First-principles data

| formula | method | remark | result |
|---|---|---|---|
| Nb<sub>4</sub>AlC<sub>3</sub> (0001) deposited on BiGaO<sub>3</sub> (001) | r2SCAN+rVV10 with HSE06 band edges | this method failed a lab check: a barrier's change between two metals on one substrate | n-type Schottky barrier 0.803 eV; p-type Schottky barrier 2.14 eV |
| Cr (110)/ZnGa<sub>2</sub>O<sub>4</sub> (001) stack | r2SCAN+rVV10 with HSE06 band edges | - | n-type Schottky barrier 0.567 eV |